Simulation summary

rev-vdW-DF2//r2SCAN+rVV10 gives the reaction [C2H2N3]H* + Hf(NMe2)4 → [C2H2N3]Hf(NMe2)3* + HNMe2 (Hf(NMe2)4 = tetrakis(dimethylamido)hafnium) at a full inhibitor layer of 1,2,4-triazole (bound by triazole → C2H3N3*; 3.8 per nm²), less one molecule per cell, on bare Ru(0001) (1.57 nm² cell) (remark: not checked against measurements) a final-state energy with products adsorbed, relative to reactants at infinite separation of -1.20 eV.
ωB97M-V//ωB97X-D3(BJ) gives gas-phase elimination of an atomic fluorine anion from WF2Cl2⁻ to leave WFCl2 (remark: not checked against measurements) a dissociation energy (T = 0 K) of 4.31 eV.
LAK on r2SCAN+rVV10 geometries predicts that the 2H polytype of MoSe2 (P63/mmc) with arsenic replacing 6.25% of the selenium (2.0×10²¹ dopant atoms per cm³) (layered bulk, neutral dopants in a periodic supercell, undoped r2SCAN+rVV10 lattice parameters, without SOC) (remark: the same calculation in HSE06 missed its lab check) has a hole optical effective mass along c from the rigid bands of the pristine host at equal carrier density of 1.57 m_0 and a rigid-band in-plane (⊥ c) optical effective mass of the undoped host at the same hole density of 0.903 m_0.
detailed balance with unit sticking on rev-vdW-DF2 predicts that SiH2Br2/t-MoSi2(112) (Si-terminated) (remark: this method missed its lab check on binding energies) has a log10 k_des (s⁻¹) at 200 °C of 11.9, a log10 k_des (s⁻¹) at 300 °C of 12.6 and a log10 k_des (s⁻¹) at 400 °C of 13.0.
ωB97X-D3(BJ) predicts that the gas-phase reaction HCl + cyclo[OSiH2OSiH2OSiH2] → HOSiH2OSiH2OSiH2Cl (second reactant: a molecular model of a siloxane ring of three Si; surface modeled: silica) has a bond length r(H–Cl) (reactant 1, reacting bond) of 1.28 Å, a Mayer's bond order for the reacting hydrogen-chlorine bond in the first-listed reactant of 0.99, a Si–O bond length (reacting bond, second reactant) of 1.64 Å, a second-reactant Mayer bond order for the Si–O bond that undergoes reaction of 1.11 and a net atomic charge of the reacting Si in reactant 2 by Hirshfeld partitioning of 0.51 e.
transition-state theory on rev-vdW-DF2//r2SCAN+rVV10 predicts that HCOOH adsorbed on bare Cu(111) (0.88 nm² cell) (remark: this method missed its lab check on desorption) has an Arrhenius E_a for molecular desorption at 250 °C of 0.32 eV, a log10 of the rate coefficient for molecular desorption in s⁻¹ at 150 °C of 12.1 and a log10 of the rate coefficient for molecular desorption in s⁻¹ at 250 °C of 12.8.
RPBE gives the Si surface vacancy on Fe2P-structured Pd2Si(0001) with mixed Pd–Si termination (bulk-terminated, minimum-surface-energy termination) (remark: the same calculation in r2SCAN missed its lab check on pure metals' adatoms; the crystal distorts easily, so it may depend on the cell) an activation energy for migration of 0.93 eV and a total activation energy of diffusion (E_form + E_mig), stoichiometric crystal at 300 °C of 1.59 eV.
optB88-vdW//rev-vdW-DF2 predicts that SiH3SiH2 adsorbed on Si-terminated TiSi2(111) (Strukturbericht C54) (remark: the same calculation in rev-vdW-DF2 missed its lab check) has a ΔE_form (ref. SiH4(g) and H2(g)) of -0.48 eV.
DFT-HSE06 gives a Si monovacancy near the interface between SiO2 and Si(110) (6.7 Å from interface 1 into the Si, bonded to 4 Si atoms) (remark: one site in one model) a net magnetic moment (spin only) in charge state +2 of 0.00 Bohr magnetons and a closest Si–Si distance across the vacancy at charge +2 of 3.48 Å.
HSE06-D3//r2SCAN+rVV10 predicts that trisilylamine adsorbed on amorphous Al2O3 with 7.2 F per nm² (molecular adsorbate, areal density 0.90 nm⁻²) (remark: not checked against measurements; one small patch, and a learned potential made the glass; the surface is metastable, as it has a lower form) has an E_ads (negative for stable adsorption) of -1.39 eV.
r2SCAN+rVV10//rev-vdW-DF2 gives SiH on the (321) surface of molybdenum (remark: the same calculation in rev-vdW-DF2 missed its lab check; some starts fell apart, so it may be short-lived) a ΔE_form (ref. SiH4(g) and H2(g)) of -2.05 eV.
LAK predicts that orthorhombic GaLu6Ni2 (Immm) (crystal structure from r²SCAN, cell edges a, b, c in order of increasing length) has a Fermi velocity averaged over the Fermi surface of 2.34 ×10⁵ m/s.
DD-r2SCAN + one-dimensional multiphonon theory with HSE06 coupling predicts that C at an interstitial site in beta-gallium sesquioxide (overall spin moment 1 μB when the defect charge is -1, 0 μB when it is -2) (remark: depends on where the coupling is taken; such values missed their lab check badly, and real capture can be far faster) has an electron-capture cross section of the -1 charge state at room temperature, direct multiphonon process of 6.7e-21 cm².
PBE0-D3(BJ)//ωB97X-D3(BJ) gives the gas-phase dissociative ionization e⁻ + Sn(O)Me2 → Sn(O)Me + CH3⁺ + 2 e⁻ (remark: not checked against measurements) a thermodynamic energy threshold E_thr at 0 K of 12.19 eV.
LAK ΔSCF on r2SCAN geometries gives an O atom (neighbours Ga at 1.86 Å (which has 4 O), Zn at 1.99 Å (4 O), In at 2.24 Å (5 O)) in amorphous In-Ga-Zn oxide (In:Ga:Zn = 1:2:1) (defect-free, quenched sample 3) (remark: not checked against measurements; a learned potential made the glass) an O 1s BE shift vs. mean O BE of the defect-free film of 0.10 eV.
DFT-r2SCAN predicts that an O atom (bonded to 2 In and 2 Zn; 3.16 Å from the defect) at an O vacancy (charge +2; the missing O was bonded to 2 In and 1 Zn; nearest metals In at 2.1 Å, Zn at 2.2 Å, In at 2.3 Å, Zn at 2.9 Å and In at 2.9 Å) in amorphous In-Zn oxide (In:Zn = 1:1) (remark: such values missed their lab check; a learned potential made the glass) has a NQCC C_Q for ¹⁷O of -3.00 MHz and a quadrupole asymmetry parameter η of 0.85.
B2GP-PLYP-D3(BJ)//ωB97X-D3(BJ) gives the gas-phase dissociative electron attachment e⁻ + SiHMe2Cl → SiMe2Cl⁻ + H (remark: not checked against measurements) a thermodynamic energy threshold E_thr at 0 K of 2.45 eV.
DFT-r2SCAN gives Y on C's site in 3C-SiC (F-43m) (charge +3, Y relaxed off the site) a distance of the yttrium atom from its nominal lattice position of 0.99 Å.
r2SCAN+rVV10 gives a C atom (in a molecule with no bond to the surface; bonded to 3 H and O; one of 3 alike) of intact adsorbed SiPh(OMe)3 on amorphous SiO2 with 4.1 Si-CH3 groups/nm² (surface coverage 0.69 nm⁻²) (remark: one small patch, and a learned potential made the glass) a length of the shortest carbon–hydrogen bond of 1.09 Å, a length of the longest carbon–hydrogen bond of 1.10 Å, a carbon–oxygen bond length of 1.42 Å and a height along the surface normal, measured from the adsorbate-free slab's topmost heavy atom of 3.1 Å.
DFT-PBEsol gives the F_O substitutional defect in the TiN(001)/m-ZrO2(010)/TiN(001) heterostructure (2.0 Å from the outermost electrode layer at interface 1, site with 1 Ti + 2 Zr nearest neighbours, areal density 9.2×10¹³ cm⁻²) (remark: one site in one model; not checked against measurements) a defect formation energy, E_F set by the metal electrode, μ from the total energies of the F2 and O2 molecules of 0.52 eV.
detailed balance with unit sticking on optB88-vdW//rev-vdW-DF2 gives SiBr3CH3/t-WSi2(112) (Si-terminated) (remark: the same calculation in rev-vdW-DF2 missed its lab check on binding energies) a log10 k_des (s⁻¹) at 200 °C of 10.7, a log10 k_des (s⁻¹) at 300 °C of 11.7 and a log10 k_des (s⁻¹) at 400 °C of 12.3.
ωB97M-V//ωB97X-D3(BJ) gives gaseous Bi(vinyl)3 (name: trivinylbismuth) a cation energy change on optimisation from the neutral molecule's geometry of -0.51 eV.
DFT-r2SCAN gives an O atom (bonded to 1 In, 1 Ga and 1 Zn at 2.01 to 2.12 Å) in amorphous phase of InGaZnO4 (270 K/ps quench) (melt-quench model no. 3, without defects) (remark: such values missed their lab check; a learned potential made the glass) a NQCC C_Q for ¹⁷O of 3.10 MHz and a quadrupole asymmetry parameter η of 0.15.
DFT-r2SCAN predicts that Ta on Hf's site in monoclinic HfO2 (P21/c) (net spin 1 μB at charge 0 and 2 μB at charge -1) (remark: from an extrapolated curve; such values missed their lab check) has an E(q = -1, R_eq of q = 0) − E(q = -1, R_eq of q = -1) of 0.61 eV and a Huang–Rhys factor in charge state -1, starting from the geometry of charge state 0 of 12.
PBEsol on r2SCAN+rVV10 geometries gives a vacuum-separated ZrO2 (111) slab containing 2 cation layers and constructed from the monoclinic structure (space group P21/c) (pristine surface) (remark: not checked against measurements) a specific surface energy (mean of both faces) of 1.3 J m⁻², an energy measured from that of the bulk P21/c monoclinic structure of 969.0 meV per cation and a size of the vacuum-level shift from one face to the other of 0.00 eV.
r2SCAN+rVV10 gives a (001)-stacked superlattice of SrO and BaO, both in the sodium chloride structure (1 cation planes alternating with 1, at zero stress, P4/mmm space group, pseudo-cubic axes ordered a ≤ b) (remark: this method missed its lab check; functionals disagree on whether it's polar; its symmetry isn't settled) a wavenumber of the soft transverse optical phonon polarised along a of 82 cm-1, a soft-mode frequency (E ∥ b) of 82 cm-1, a c-axis soft-mode frequency of -4 cm-1, a soft-mode fraction of the ionic dielectric constant along a of 0.70, a relative weight of the soft mode in the phonon part of the permittivity (E ∥ b) of 0.70 and a fraction of the c-axis ionic permittivity due to the soft mode of 1.
r2SCAN+rVV10 predicts that SiCl4/Ge(100)-(2×1) with OH and H on opposite ends of each dimer and every OH on the same side of the row (coverage 0.78 per nm², reacted: split into SiOHCl3 (with OH from the surface, unbound) and Cl (on Ge), 1 Si-Cl bond opened) (remark: not checked against measurements; other products may be lower) has a reaction energy for chemisorption from the gas, with reaction at the surface (negative = exothermic) of -1.51 eV.
HSE06 on r2SCAN geometries predicts that the O recoil in disilicon dinitride oxide (sinoite phase, lattice parameters c < b < a, knock-on atom bound to 2 Si, supercell of 200 atoms at 0 K, launched with 10.9 eV in the [0.34 -0.12 -1] direction, 70° from head-on toward a bonded neighbour, N atom 3.4 Å ahead and 0.9 Å off the launch line, single run) (remark: not checked against measurements) has a highest potential energy of any trajectory frame, referenced to the ideal crystal of 9.91 eV.
DFT-PBEsol gives pseudomorphic V on Au(100) (remark: the same calculation in r2SCAN+rVV10 missed its lab check on wetting; a layer relaxed to another structure in this method) a differential formation energy per atom of monolayer 2 (reference: unstrained bulk metal) of -0.34 eV and a differential formation energy per atom of monolayer 3 (reference: unstrained bulk metal) of -0.19 eV.
harmonic transition-state theory on rev-vdW-DF2 gives the cleavage of chain-like *C6 into 2 *CCC on the Al-terminated (100) facet of RuAl (chain-C6: a chain of bare carbon atoms) (remark: this method missed its lab check on barriers) a log₁₀ of the forward rate constant k_f (s⁻¹) at 200 °C of -5.9, a log₁₀ of the forward rate constant k_f (s⁻¹) at 300 °C of -2.9, a log₁₀ of the forward rate constant k_f (s⁻¹) at 400 °C of -0.7 and a log10 of the backward rate constant in site⁻¹ s⁻¹ at 300 °C and unit coverages of 8.7.
DFT (LDA) predicts that wurtzite AlN with Zn on 16.7% of the cation sites and Zr on 16.7% of the cation sites ((0001) film at -2% biaxial strain, one quasi-random Al32Zn8Zr8N48 cell) (remark: the same calculation in r2SCAN+rVV10 missed its lab check) has a basal-plane high-frequency permittivity ε_∞,11, 3 ∥ c of 5.70 and an optical dielectric constant along the c-axis of 5.92.
rev-vdW-DF2//PBE0-D3(BJ) predicts that the gas-phase reaction MoOCl2 → MoCl2 + O (remark: not checked against measurements) has a molar enthalpy of reaction at 298 K of 723.1 kJ mol⁻¹.